{"formula": "copper", "sg": "Fm-3m, #225", "case": "pair of substitutional Ni and S atoms on the Cu sublattice, separated by 4.40 Å, their lattice sites by 4.37 Å, 2 host atoms adjacent to both, 108-site supercell", "xc": "PBEsol on rescaled r2SCAN geometries", "remark": "the same calculation in r2SCAN missed its lab check on indium's pairs in Cu and Ag", "binding energy Eb (positive values indicate an attractive interaction) [eV]": 0.012}
{"formula": "Pca2₁ HfO2 with Mg on 3.12% and Ta on 6.25% of the cation sites", "case": "stress-free boundary conditions, one quasirandom Hf29Ta2MgO64 simulation cell, whole-cell polarization switching that swaps polar and spacer layers", "xc": "DFT-r2SCAN", "remark": "not checked against measurements", "ferroelectric switching barrier [meV per formula unit]": 52.7, "end-point energy difference of the switching path (final minus initial) at fixed dopant arrangement [meV per formula unit]": -1.5, "½ΔP on switching, c-axis component [μC/cm2]": 51.8}
{"formula": "amorphous In-Ga-Zn oxide (In:Ga:Zn = 2:3:1)", "case": "Ga atom (with a share of the trapped electrons; neighbours O at 1.83, 1.91 and 1.94 Å; nearest metal Ga at 2.43 Å; 2.36 Å from the defect) at an O vacancy holding one H (charge -1; as H on metal; the missing O was bonded to 2 In and 1 Ga; nearest metals In at 1.6 Å, Ga at 2.4 Å, In at 2.4 Å, Ga at 2.8 Å and Zn at 3.1 Å)", "xc": "DFT-r2SCAN", "remark": "a learned potential made the glass; metals trap two of the electrons, and in HSE06 such forms are almost never as stable as charge +1", "Δns in the atomic sphere relative to the same atom without the defect": 0.06}
{"formula": "magnesium oxide", "sg": "Fm-3m, #225", "case": "substitutional Na impurity at the Mg site neighboring a H interstitial, charge -1, spin 1/2, about C3v symmetry, nucleus: Mg with 6 O at 2.05 to 2.14 Å, 3.45 Å from the atom with the most spin, mean of 6 alike", "xc": "DFT-HSE06", "remark": "this charge is never the stable one", "e²qQ/h for ²⁵Mg [MHz]": -2.67, "EFG asymmetry (Vxx − Vyy)/Vzz": 0.07, "net spin within the atom's Voronoi cell [electrons]": 0.001}
{"formula": "osmium", "sg": "P63/mmc, #194", "case": "freestanding 0.65 nm thick membrane with (0001) surface orientation, made, slab of 3 atomic layers, ordered H adlayer (7.7 atoms/nm²) on the top surface, 300 K, transport along [11-20]", "xc": "RPBE on rescaled r2SCAN geometries", "remark": "not checked against measurements", "width-normalized ballistic conductance [G₀/nm]": 10.2, "ballistic Landauer conductance per cross-sectional area G/A [×10¹⁵ S/m²]": 1.21, "per-area ballistic conductance ratio (G/A)/(G/A)_bulk": 1.04, "conductivity relative to bulk at the same constant relaxation time": 0.761, "ballistic conductance normalized to the clean-film value in the same crystallographic direction": 0.824}
{"formula": "otherwise bare AlAs(110) surface", "case": "reaction CH3* + H* → CH4(g) (recombinative desorption) at two bonded surface atoms (Al-CH3 and As-H), periodic cell with a 1.36 nm² cross section", "xc": "r2SCAN+rVV10", "remark": "its k-points omit Γ, so the gap may be too wide", "vacuum-referenced LUMO level of the slab after the step and desorption of any gaseous product [eV]": -3.96}
{"formula": "Ce-alloyed polar Pca2₁ Hf0.5Zr0.5O2 with Ce on 6.25% of cation sites", "case": "uniform cation-plane-crossing switching path through Pbcm (oxygen crosses), (001) film, ε_biax = +3%, one quasirandom Hf15Zr15Ce2O64 cell", "xc": "DFT-PBEsol", "remark": "the same calculation in r2SCAN+rVV10 missed its lab check; real films switch at far lower fields", "intrinsic coercive field from max. dE/dP along the path, forward switching [MV/cm]": 14.8, "intrinsic coercive field from max. dE/dP along the path, backward switching [MV/cm]": 14.6}
{"formula": "β-phase Si3N4(0001) with F and NH densities of 6.0 and 6.0 per nm²", "case": "N atom (in C6H18N3Zr; bonded to 2 C and Zr; one of 3 alike) of reacted Zr(NMe2)4 (split into C6H18FN3Zr (with F from the slab, with no bond to the surface) and C2H6N (on Si)), surface concentration Γ = 0.67 nm⁻²", "xc": "HSE06 ΔSCF on r2SCAN+rVV10 geometries", "remark": "not checked against measurements; other products may be lower", "core-level shift (CLS) of N 1s relative to N with 2 C and one Zr as bonded neighbours in the isolated Zr(NMe2)4 molecule [eV]": 0.44}
{"formula": "AlN(0001) with F:Al(top) = 3:4", "case": "ligand transfer F* + BCl3 → Cl* + BFCl2, which hands Cl to a top Al atom (originally bonded to 3 N and 3 F), lateral cell area of 1.33 nm²", "xc": "transition-state theory on ωB97M-V//r2SCAN+rVV10", "remark": "r2SCAN+rVV10 missed its lab check on barriers; a higher saddle may lie on the way; the polar slab has an unscreened field; the products lie above the transition state", "log10 of the rate constant (s⁻¹) from the adsorbed state at 150 °C": 7.5, "log10 of the rate constant (s⁻¹) from the adsorbed state at 250 °C": 8.6, "log10 of the rate constant (s⁻¹) from the adsorbed state at 350 °C": 9.4}
{"formula": "amorphous HfO2 with a surface fluorine density of 6.7 nm⁻²", "case": "surface O atom (bonded to Hf, and to W of the adsorbate; 2.6 Å below the adsorbate-free surface's top heavy atom) beside intact adsorbed WF6, surface concentration Γ = 0.84 nm⁻²", "xc": "r2SCAN+rVV10", "remark": "one small patch, and a learned potential made the glass; the surface is metastable, as it has a lower form; a bond of the surface opens", "bond length d(O-Hf) [Å]": 2.29, "O–W bond length to the adsorbate [Å]": 1.80}
{"formula": "the reaction MoO2Cl2* → MoO2Cl* + Cl* on Mo(110) precovered with 7.1 CO per nm²", "case": "1.12 nm² cell", "xc": "rev-vdW-DF2", "remark": "this method missed its lab check on clean surfaces' barriers; it may split as it lands", "Ea from the adsorbed reactant [eV]": 0.10}
{"formula": "clean cobalt (0001) surface", "case": "reaction NMe2* + H* → HNMe2 (ligand's removal by adsorbed hydrogen; following HNMe2 → NMe2* + H*), 0.84 nm² slab cell", "xc": "r2SCAN+rVV10", "transition-state Bader charge of the reacting N atom [e]": -1.03, "transition-state Bader charge of the reacting H atom [e]": 0.04}
{"formula": "hydroxylated Al2O3(0001) of the α phase, with 15.3 bridging OH groups per nm²", "case": "reaction O-H* + O-Ti(OH)3* → (O)2Ti(OH)2* + H2O (condensation; following O-H* + TiCl4 → O-TiCl3* + HCl and then O-TiCl3* + H2O → O-TiCl2(OH)* + HCl and then O-TiCl2(OH)* + H2O → O-TiCl(OH)2* + HCl and then O-TiCl(OH)2* + H2O → O-Ti(OH)3* + HCl; the grafted Ti is bonded to one O and two OH of the surface), periodic cell with a 1.37 nm² cross section", "xc": "r2SCAN+rVV10", "calculated initial band gap Eg of the thin slab with its surface states [eV]": 4.24, "calculated thin-slab Eg at the TS including surface states [eV]": 3.84, "calculated thin-slab band gap including surface states after the reaction and removal of any gaseous product [eV]": 4.37}
{"formula": "amorphous indium-zinc oxide (1:3 In:Zn)", "case": "In atom (with a share of the trapped electrons; neighbours O at 2.03, 2.17 and 2.18 Å; nearest metal Zn at 2.51 Å; 3.35 Å from the defect) at interstitial H (charge -1; as a hydroxyl; nearest metals Zn at 2.5 Å, Zn at 2.6 Å, Zn at 2.7 Å, Zn at 2.7 Å and In at 2.9 Å)", "xc": "r2SCAN ΔSCF", "remark": "not checked against measurements; a learned potential made the glass; it may ionize in a larger cell; metals trap two of the electrons, and in HSE06 such forms are almost never as stable as charge +1; includes a lasting rearrangement of the glass; without the cell's charged background, about 0.2 eV higher per unit of positive charge", "core-electron binding energy shift ΔCEBE of In 3d from the In mean in the defect-free film [eV]": -0.46}
{"formula": "rhombohedral lanthanum aluminate", "sg": "R-3c, #167", "case": "substitutional N impurity at the O site neighboring a substitutional Si impurity at the Al site, charge +4, C1 symmetry, local vibrational mode: the 3rd highest of 5 found about its light atoms, shared by the defect's N and Si", "xc": "DFT-r2SCAN", "remark": "its lab check passed, but had no case like this", "isotopic shift Δν in the harmonic approximation (³⁰Si relative to ²⁸Si at the Si atom of the defect) [cm⁻¹]": -9.9, "Δω_harm (¹⁴N → ¹⁵N at the defect N) [cm⁻¹]": -10.2}
{"formula": "InGaZnO4 glass", "case": "reaction In-O + H2 → In-H + H-O of one molecule with one In-O bond, for one 2.09 Å bond chosen for a low-energy transition state, attacked In bonded to 5 O, leaving O bonded to 1 Zn and 2 In at 93° and 132° to that bond", "xc": "rev-vdW-DF2 on r2SCAN+rVV10 geometries", "remark": "the same calculation in r2SCAN+rVV10 missed its lab check on reaction energies; a learned potential made the glass; other bonds change too; the search is unsure in glasses with a metal; reducing the cations instead may be far more favourable; includes a lasting rearrangement of the glass", "reaction energy relative to the gas-phase molecule and the pristine glass (negative = exothermic) [eV]": 0.26}